DFT results

Formula	Symmetry	Method	V/N [Å³ per atom]
orthorhombic Ru₂RhAl₃	Cmmm, no. 65	BLYP	14.0